Calculated properties

[hybrid DFT (HSE06)] RuAsO₄ (I4₁md), neutral vacant Ru site (VRu), 24 atoms/cell (remark: doubtful: the run may have ended in a false, metastable or unconverged electronic or spin state): density of states within about 0.4 eV of the Fermi energy = 0.118 states/eV per atom
[DFT (PBEsol)] Ni₄CaSi₂(101) slab (I4/mcm), 5.1 Å thick film (remark: doubtful: the cells may differ in a second way, such as a distortion that only some of them made, so their differences needn't come from the stated change): density of states within about 0.2 eV of the Fermi energy = 0.649 states/eV per atom
[hybrid DFT (HSE06)] InZr₄N₂ (Cmcm): density of states within about 0.4 eV of the Fermi energy = 0.307 states/eV per atom
[DFT (PBEsol)] In₂Cu₉Mg (C2/m), neutral In-on-Cu antisite (InCu) (site 3 of 3), 36 atoms/cell (remark: doubtful: it relaxed to a cell whose proportions differ from the given one's by over 8%): density of states within about 0.4 eV of the Fermi energy = 0.365 states/eV per atom
[DFT (r2SCAN)] AlInTe₃(010) slab (Cc), 6.4 Å thick film: VBM depth below vacuum = 5.55 eV
[hybrid DFT (HSE06)] IrMoTaTi(110) slab (F4̄3m), 4.4 Å thick film (remark: doubtful: it includes the strain energy of another functional's geometry): specific surface energy = 2.89 J/m2
[DFT (r2SCAN)] Ra2MgF6 (I4/mmm) (remark: doubtful): direction-averaged hole mass mh (harmonic mean) = 3.393 mₑ
[DFT (r2SCAN)] Zr₃Sn₂Se₈(110) slab (C2/m), 13.3 Å thick film: electron affinity = 4.51 eV
[DFT (r2SCAN)] In₅Y₄Ba(110) slab (P4/mmm), 5.3 Å thick film: WF = 3.27 eV
[DFT (PBEsol)] Pb₆S₂TeSe₃ (Cm) (remark: doubtful: the gap is so narrow that the bands may be inverted): direction-averaged hole mass mh (harmonic mean) = 0.099 mₑ
[DFT (r2SCAN)] Au₂RhNb₂ (Immm), neutral Nb-on-Au antisite (NbAu), 35 atoms/cell: mean outward relaxation of the nearest neighbours around the defect = 0.015 Å, largest displacement magnitude among host-lattice atoms = 0.130 Å
[PET-OMat-S (machine-learned potential)] HfSb₂ (hafnium diantimonide) (I4/mcm): C11 = 167.1 GPa, C12 = 64.75 GPa, C13 = 73.46 GPa, C33 = 150.5 GPa, C44 = -16.90 GPa
[HSE12s+SOC] Ba2MgF6 (I4/mmm): electron band mass = 0.65 mₑ
[vdW-DF3-opt2] Cu₄Ba₃P₄ (P3̄m1), substitutional Zr impurity at the Ba site (ZrBa) (site 2 of 2), substitution level 1/9 (remark: doubtful: it includes the strain energy of another functional's geometry): substitution energy E_sub = 0.41 eV
[optB88-vdW] Bi₂AgPt(101̄0) slab (P3̄m1), 11.5 Å thick film: density of states within about 0.2 eV of the Fermi energy = 0.441 states/eV per atom
[rev-vdW-DF2] Ga₂Pt₇Ba₃ (C2/m), substitutional Au impurity at the Pt site (AuPt) (6-fold site), substitution level 1/21 (remark: doubtful: it includes the strain energy of another functional's geometry): substitution energy E_sub = 0.13 eV
[DFT (PBEsol)] IrSr₃O₆ (C2/m) (remark: doubtful: two programs disagree under PBEsol): density of states within about 0.4 eV of the Fermi energy = 0.343 states/eV per atom
[r²SCAN+SOC] TaTi₂ (P2₁/m), substitutional Nb impurity at the Ti site (NbTi) (site 1 of 8), substitution level 1/32: density of states within about 0.4 eV of the Fermi energy = 1.323 states/eV per atom
[hybrid DFT (HSE06)] Zr₄N, (110) film, approx. thickness 11 Å, Ti instead of the outermost Zr: net magnetic moment μ = 0.33 Bohr magnetons per atom
[DFT (r2SCAN)] Ni₂Ir₄W₃Mo₃ (Imm2): E_form = -0.02 eV atom⁻¹
[r²SCAN+rVV10] GaB₃N₂P₂ (Cm): cell parameter a = 12.03 Å, unit-cell parameter b = 2.892 Å, unit-cell edge length c = 10.13 Å
[HSE12s+SOC] NaAuSe2 (P21/c), (100) surface, 13.6 Å film: VBM depth below vacuum = 5.79 eV
[DFT (r2SCAN)] VTi₄Zr₂N₇ (Imm2), substitutional C impurity at the N site (C_N) (site 2 of 7), with 7.14% carbon: density of states within about 0.4 eV of the Fermi energy = 0.442 states/eV per atom
[HSE12] WHfBaN₄(100) slab (P2₁/m), 10.8 Å thick film: calculated minimum direct band gap = 2.672 eV
[DFT (r2SCAN)] SrSeO₃ (strontium selenite) (Pnma), substitutional Sb impurity at the Se site (SbSe), with 12.5% antimony: cell parameter a = 12.65 Å, unit-cell parameter b = 5.548 Å, unit-cell edge length c = 4.424 Å, mean distance between the dopant and its 3 nearest neighbours = 1.903 Å, change in average atomic volume = 1.364 %
[r²SCAN+SOC] Mg2PtPd3 (Cmmm), (010) surface, 18.2 Å film: WF = 4.43 eV
[PBEsol+D3] NaSe (sodium diselenide) (P6₃/mmc) (remark: doubtful): direction-averaged hole mass mh (harmonic mean) = 0.435 mₑ
[hybrid DFT (HSE06)] Pb₂Bi₃LaSn₂O₁₂ (R3) (remark: doubtful: it includes the strain energy of another functional's geometry): energy relative to the composition-weighted average of SnBi₂PbO₆ and SnLa₂PbO₆ in their R3 forms = -21.35 meV/atom
[DFT (PBEsol)] CuHfSc, (100) film, ~8 Å thick: density of states within about 0.2 eV of the Fermi energy = 1.359 states/eV per atom
[hybrid DFT (HSE06)] Cs₂SeCl₆ (cesium hexachloroselenate) (Fm3̄m), (110) face, 10.9 Å thick film: mean nearest-neighbour distance = 2.663 Å, slab thickness between the outermost nuclei = 10.79 Å, shortest interatomic distance d_min = 2.339 Å
[WC] PtSnS₂Te₂(110) slab (Imm2), 10.8 Å thick film (remark: doubtful: it includes the strain energy of another functional's geometry): specific surface energy = 0.48 J/m2
[DFT (r2SCAN)] CuRh2O4 (Fd-3m), N substituting for O, 1 in 16 (remark: doubtful: the cells may differ in a second way, such as a distortion that only some of them made, so their differences needn't come from the stated change): density of states within about 0.4 eV of the Fermi energy = 0.636 states/eV per atom, electron spin polarization in an energy window around EF = -27.29 %, maximum spin magnetic moment on a single atom = 0.434 μB